{"compound": "merenskyite (PdTe2)", "system": "point defect Pt_Pd, substituted fraction x = 1/9", "method": "r2SCAN", "electronic DOS in a window of about ±0.4 eV centered on the Fermi energy [states/eV per atom]": 0.431}
{"compound": "ZrVMn4", "space_group": "F-43m, #216", "method": "PBEsol", "electronic DOS in a window of about ±0.4 eV centered on the Fermi energy [states/eV per atom]": 1.459, "spin polarization near the Fermi level [%]": 7.26, "largest local spin magnetic moment μ_spin [Bohr magnetons]": 0.581}
{"compound": "Li2CaPbCl6", "space_group": "R3, #146", "system": "point defect Mg_Li (site 2 of 2), substituted fraction x = 1/8", "method": "MS0", "net spin magnetic moment per cell [Bohr magnetons]": 0.998, "largest local spin magnetic moment μ_spin [Bohr magnetons]": 0.341}
{"compound": "K2ScTlI6", "space_group": "R3, #146", "method": "HSE06", "theoretical largest gap near E_F [eV]": 3.160, "theoretical energy of the lowest unoccupied state relative to the highest occupied state [eV]": 3.160}
{"compound": "MgNiP", "space_group": "P63/mmc, #194", "system": "point defect B_P, substituted fraction x = 1/8", "method": "mBEEF", "electronic DOS in a window of about ±0.4 eV centered on the Fermi energy [states/eV per atom]": 0.435}
{"compound": "La2Cu2O5", "space_group": "Pbam, #55", "system": "point defect Y_La, substituted fraction x = 1/8", "method": "r2SCAN+SOC", "substitution energy [eV]": 0.2}
{"compound": "Ga4Al2N5P", "space_group": "Cm, #8", "system": "point defect V_Ga^{0} (site 3 of 4), 36-site supercell", "method": "r2SCAN+D4", "remark": "doubtful", "net spin magnetic moment per cell [Bohr magnetons]": 1.062}
{"compound": "InGa4AsSb4(11-20) surface", "space_group": "R3m, #160", "system": "6.5 Å thick", "method": "r2SCAN", "E_vac − E_VBM [eV]": 4.9}
{"compound": "Ba2Co2SiGe", "space_group": "Imma, #74", "method": "r2SCAN", "remark": "doubtful: the cells may be in different spin or electronic states, so their differences needn't come from the stated change", "electronic DOS in a window of about ±0.4 eV centered on the Fermi energy [states/eV per atom]": 0.665}
{"compound": "In6GaP3Sb4", "space_group": "Cm", "method": "PBEsol", "volume per atom [Å^3/atom]": 29}
{"compound": "InGa2P2Sb", "space_group": "Imm2", "system": "(100) surface, 8.1 Å film", "method": "r2SCAN", "E_vac − E_VBM [eV]": 4.9}
{"compound": "TiNb2Al9", "space_group": "Fmmm, #69", "method": "r2SCAN", "lattice constant a [angstrom]": 5.417, "cell parameter along the b axis [angstrom]": 8.584, "c-axis length [angstrom]": 16.24}
{"compound": "Sr5Si4", "system": "(010) film, ca. 7 Å thick, outermost strontium exchanged for lanthanum", "method": "PBEsol", "theoretical energy band gap [eV]": 0.0}
{"compound": "ZrNbNO3(100) surface", "space_group": "P21, #4", "system": "10.0 Å thick", "method": "WC", "E_vac − E_VBM [eV]": 6.7}
{"compound": "Ta5Sn", "space_group": "Cmmm", "system": "(010) surface, 13.7 Å film", "method": "r2SCAN+SOC", "work function [eV]": 5.0}
{"compound": "Al2NP(110) surface", "space_group": "Pmc21, #26", "system": "15.1 Å thick", "method": "PBEsol", "theoretical direct band gap [eV]": 1.376}